Computed values

1. tricobalt nitride [P6322], -2.25% isotropic strain within the (11-20) plane: PET-OMat-S (machine-learned potential) energy relative to the unstrained cell 9.938 meV/atom, mean in-plane stress, positive in tension -7.534 GPa